Calculated properties

SOGGA run on orthorhombic ScSe₃ (space group #63), +2.4% uniaxial strain along [010] finished: density of states within about 0.2 eV of the Fermi energy = 0.189 states/eV per atom
r2SCAN run on tetragonal NiPd₂Sn₂Co₃ (space group #115) finished: ΔEf = 0.0 eV per atom